| formula | system | method | remark | result |
|---|---|---|---|---|
| dissociation of adsorbed H2 into 2 adsorbed H atoms on Rh(111) at an O precoverage of 7.9 nm⁻² | 1.01 nm² surface supercell | rev-vdW-DF2 | not checked against measurements; the search may have missed a lower arrangement of the layer | ΔE_rxn (species adsorbed separately) -0.32 eV |
| surface reaction cyclo[C(CH2CH3)(SiI)CHCHCHCH](ads) → EtCp(ads) + SiI(ads) on Si-terminated IrSi(011) (b < a < c setting) | - | optB88-vdW//rev-vdW-DF2 | not checked against measurements; an adsorbate has partly split | ΔE_rxn (species adsorbed separately) 0.14 eV |
| CH2NH2* fragmentation step giving CH2* + NH2* on an Cu(111) slab | - | r2SCAN+rVV10//rev-vdW-DF2 | not checked against measurements | ΔE_rxn (species adsorbed separately) 0.31 eV |
| the reaction Al(N(CH3)2)2F* → Al(N(CH3)2)2* + F* on Al/Rh-terminated RhAl(110) | - | rev-vdW-DF2 | this method puts whole depositions too far uphill | ΔE_rxn (species adsorbed separately) 0.83 eV |
| formation of SiHCl2* and H* from SiH2Cl2* on the Co/Si-terminated CoSi(100) slab with Cl preadsorbed at an areal density of 8.5 nm⁻² | 1.17 nm² surface supercell | r2SCAN+rVV10//rev-vdW-DF2 | not checked against measurements; the surface itself rearranges; it may split as it lands; the energy of spin polarization is rev-vdW-DF2's; the layer rearranges into a higher form than its reference, and a lower one may exist; the products may have a lower form, or attract; the slab's lower magnetic state isn't used | ΔE_rxn (species adsorbed separately) 1.06 eV |
| the reaction C2H5* → C2H4* + H* on Al-terminated γ-TiAl(110) | - | r2SCAN+rVV10//rev-vdW-DF2 | not checked against measurements; the slab's lower magnetic state isn't used | ΔE_rxn (species adsorbed separately) 0.14 eV |
| CNC(a) → CN(a) + C(a) on the cobalt (0001) surface | - | RPBE//rev-vdW-DF2 | not checked against measurements | ΔE_rxn (species adsorbed separately) -0.54 eV |
| reaction CH* → C* + H* on Mo/N-terminated β-Mo2N(001) | - | RPBE//rev-vdW-DF2 | not checked against measurements | ΔE_rxn (species adsorbed separately) -0.09 eV |
| surface reaction ScBr3(ads) + Al(ads) → ScBr2(ads) + AlBr(ads) on Al/Sc-terminated Al3Sc(111) | - | rev-vdW-DF2 | this method puts whole depositions too far uphill | ΔE_rxn (species adsorbed separately) 0.81 eV |
| RuO3(OH)* fragmentation step giving RuO3* + OH* on an Ru(10-15) slab | - | optB88-vdW//rev-vdW-DF2 | this method puts whole depositions too far uphill | ΔE_rxn (species adsorbed separately) -0.64 eV |
| hydroxylated α-cristobalite SiO2(101) with 4.9 single silanols per nm² | reaction O-SiMe2(NMe2)* + MeOH → O-SiMe2(OMe)* + HNMe2 (co-reactant's ligand exchange; following O-H* + SiMe2(NMe2)2 → O-SiMe2(NMe2)* + HNMe2; the grafted Si is bonded to one O of the surface), surface cell area 1.63 nm² | RPBE//r2SCAN+rVV10 | not checked against measurements; the by-product is still bonded | reaction energy ΔE, separated reactants → adsorbed products (before desorption) 1.13 eV |
| reaction Ru(acac)(CO)* → Ru(CO)* + acac* on Al-terminated RuAl(100) | acac: acetylacetonate | r2SCAN+rVV10//rev-vdW-DF2 | this method puts whole depositions too far uphill | ΔE_rxn (species adsorbed separately) 0.88 eV |